* amorphous In-Ga oxide (In:Ga = 1:2), O atom (bonded to 3 Ga; 2.67 Å from the defect) at interstitial H (charge -1; as H on metal; nearest metals Ga at 1.5 Å, Ga at 2.5 Å, Ga at 3.0 Å, Ga at 3.1 Å and Ga at 3.3 Å): LAK on r2SCAN geometries (remark: such values missed their lab check; a learned potential made the glass; usually not the lowest form at this charge) ¹⁷O QCC (C_Q) 5.14 MHz